Calculated properties

Crystal & Symmetry & Functional & Modulus of rigidity (G) [GPa] & Young modulus [GPa] & Poisson's ratio (μ) & Volumetric mass density [g/cm3] & Bulk modulus B [GPa] & Universal elastic anisotropy (A$_U$) & observed \\
\hline
H2SeO4 & P212121 & r2SCAN+rVV10 & 15.4 & 36.9 & 0.20 & 3.18 & 19.7 & 0.41 & density 2.9508 g/cm³ (288 K) \\
h-BN & - & r2SCAN+rVV10 & 97.6 & 239 & 0.22 & 2.31 & 34.5 & 104 & Young's modulus 85.91 GPa (hexagonal, ceramic, 296 K, hot-pressed, anisotropic, parallel direction), Poisson's ratio 0.23 (hexagonal), density 2.18 g/cm³ (hexagonal (h-BN)), bulk modulus 36.5 GPa (hexagonal (graphite-like), 300 K); BN (cubic, F-43m): shear modulus 405 GPa (polycrystal, 298 K) \\
Fe2 H1 Na1 O8 P2 & P-1, no. 2 & r2SCAN+U & 14.2 & 37.8 & 0.34 & 2.94 & 35.4 & 1.8 & - \\
Ir1 Sc3 Si3 & Pnma, no. 62 & r²SCAN & 87.1 & 215 & 0.23 & 5.73 & 135 & 0.07 & - \\